rev-vdW-DF2 gives the band of the symmetric Si-O stretch of O bonded to C and Si (mixed with the symmetric Si-O stretch of O bonded to two Si; motion of the slab's own bonds; one mode per cell) at the reacting site after the step O-H* + Si(nPr)(OMe)3 → O-Si(OMe)3* + C3H8 on SiO2 (amorphous, surface OH: 4.1 nm⁻²) (cell area 1.5 nm²) (remark: not checked against measurements; one small patch, and a learned potential made the glass; the product may have lower forms; less sure, as it couples to atoms that were held) a per-cell infrared absorption intensity for light polarized normal to the surface of 2.8 km/mol.